Simulation summary

compound, symmetry, system, functional, remark, result
In2Ga4As5Sb, Cm, -, PBE+D2, doubtful: it includes the strain energy of another functional's geometry, formation energy per atom -0.13 eV/atom
ordered W0.5Mo0.5Si2, -, "(100)-cut slab, ~8 Å thick ({001} of the parent tetragonal lattice)", DFT-PBE, -, electronic DOS in a window of about ±0.2 eV centered on the Fermi energy 0.546 states/eV per atom
Zr3C2, R-3c, "N substituting for C (NC), 25% N doping", PBEsol+SOC, -, electronic DOS in a window of about ±0.4 eV centered on the Fermi energy 0.635 states/eV per atom
ordered NaBr0.5Cl0.5 (110) surface, P4/mmm, 11.5 Å thick, DFT-PBEsol, -, average distance from each atom to its closest neighbor 2.830 Å; vertical distance between the film's topmost and bottommost nuclei 9.014 Å; minimum nearest-neighbour distance 2.744 Å
Mg3P2, Ia-3, "As substituting for P (site 1 of 2), 1 in 16", DFT-PBE, doubtful: it includes the strain energy of another functional's geometry, substitution energy 0.19 eV
ordered Ta0.25Nb0.75N, Imm2, -, SevenNet-0 (machine-learned potential), without LO-TO splitting, maximum zone-center phonon frequency (no LO-TO splitting) 509 cm⁻¹
Sn5Si4C3, Cm, -, DFT (LDA), doubtful, electronic DOS in a window of about ±0.4 eV centered on the Fermi energy 0.269 states/eV per atom
Si5C, -, "(11-20)-cut slab, ~7 Å slab cut parallel to {110} of the cubic parent structure, with Ge occupying the outermost Si sites", DFT-PBE, -, average distance from each atom to its closest neighbor 2.122 Å; geometric thickness (center to center of the outermost atoms) 6.768 Å; distance from a substituted site to the nearest host atom in the film 2.428 Å
rocksalt barium oxide, Fm-3m, "neutral vacant Ba site (VBa), cell size N_atoms = 32", LAK, -, net spin magnetic moment per cell 2 μB; largest atomic spin magnetic moment 0.258 μB
ordered Ge1.5Si1.5N4, P31c, "Sb substituting for Ge (SbGe), 1 out of 6", DFT-r2SCAN, -, net spin magnetic moment per cell 0.999 μB; largest atomic spin magnetic moment 0.201 μB
cotunnite-type barium hydride (100) surface, -, 13.3 Å thick, SCAN, -, theoretical smallest direct gap 3.482 eV
Sn3Se2S4, P-1, -, PBE+D3(BJ), -, mean atomic volume 23.5 Å3/atom